* AlGeSb (P-3m1): r2SCAN volume 27.8 Å³ per atom
* Cr₃Rh₄ (I4/mmm), under biaxial strain of +1.5% in the (001) plane: r2SCAN strain normal to the (001) plane -1.487 %
* Si2H2Cl4 (P21/c): r2SCAN+D3(BJ) (remark: doubtful) hole mass (harmonic mean over directions) 5.845 m_e
* WZr₂S₂Se₄ (P3m1): rev-vdW-DF2 volume 23.1 Å³ per atom
* InGaAl₂O₆ (Cm): PBEsol formation energy -2.33 eV per atom
* CdHg3S2Te2 (R3m), -1% uniaxial strain along [1-100]: MACE-MPA-0 (machine-learned potential) energy relative to the unstrained cell 0.375 meV/atom, uniaxial stress, positive in tension -0.369 GPa
* CoPd2Ni5 (Cmmm): PET-OMat-S (machine-learned potential) bulk modulus 179 GPa
* SnMoS₄ (Cm): HSE06 (remark: doubtful: it includes the strain energy of another functional's geometry) formation energy -0.27 eV per atom
* PtSSe (P3m1), under biaxial strain of +3% in the (0001) plane: vdW-DF density of states within about 0.4 eV of the Fermi level 0.211 states/eV per atom
* SnPt₂Se₆ (C2/m), -0.5% [010] uniaxial strain: rev-vdW-DF2 volume 23.5 Å³ per atom
* AlTeF (P1̄): DD-RSH-CAM calculated band gap 3.09 eV
* PtPd₃Ni₂Si₃ (Amm2), under biaxial strain of +0.75% in the (001) plane: r2SCAN lattice constant a 3.602 Å, lattice constant b 10.63 Å, lattice constant c 6.235 Å, density 9.963 g/cm³, mean distance to the nearest neighbour 2.365 Å, shortest distance from Pd to its first shell of neighbours 2.371 Å